compound & case & functional & remark & result \\
\hline
I-42d MgGeAs2(110) on Fd-3m Ge(110) & - & r2SCAN+rVV10 & not checked against measurements & VBM of MgGeAs$_{2}$ relative to Ge -0.86 eV; CBM of MgGeAs$_{2}$ relative to Ge -0.01 eV \\
Lu/CdS(0001) Schottky junction & - & r2SCAN with HSE06 band edges & this method failed a lab check: a barrier's change between two contacts on one III–V crystal; this method failed a lab check: a barrier's change between two nitrides or other such compounds on Si or Ge & Schottky barrier height for electrons 0.07 eV; Schottky barrier height for holes 2.10 eV \\
In$_{2}$AsP channel with an amorphous Y$_{2}$O$_{3}$ dielectric & - & r2SCAN with hybrid band edges & a learned potential made the glass; this method failed its lab check & electron barrier height 2.58 eV; hole barrier height 2.14 eV \\
La segregated at the SiO$_{2}$/Si(110) interface on the Si site, abrupt interface model & 0.8 x 10^14 cm^-2 & r²SCAN & includes band bending; an idealized interface; this method failed its lab check & dopant-induced potential step at the SiO$_{2}$/Si interface (positive when SiO$_{2}$ bands rise relative to Si) -0.40 eV \\
Cm ScAl3N4(010) on P42/mnm MoO2(101) & - & r2SCAN+rVV10 & this method missed its lab check & out-of-plane electronic dielectric constant of the film 4.80 \\
I-4 ZnAl2Te4(100) on Cmc21 Sr2Nb2O7(010) & - & r2SCAN+rVV10 with HSE06 band edges & - & VBM of ZnAl$_{2}$Te$_{4}$ relative to Sr$_{2}$Nb$_{2}$O$_{7}$ 1.14 eV; CBM of ZnAl$_{2}$Te$_{4}$ relative to Sr$_{2}$Nb$_{2}$O$_{7}$ -0.72 eV \\
Pd(111) deposited on TeO$_{2}$(101) & - & r2SCAN+rVV10 & - & shortest interfacial contact distance 2.16 Å; interface dipole potential 0.46 eV \\
Pm-3m MgAu(110) on Cc Cu2GeS3(010) & - & r2SCAN+rVV10 & this method failed a lab check: work of separation & W$_{sep}$ 1.21 J m-2 \\